First-principles data

ScFeGa3 in Pm-3m, no. 221
functional: DFT (r2SCAN)
DOS at the Fermi level: 0.40 per eV per atom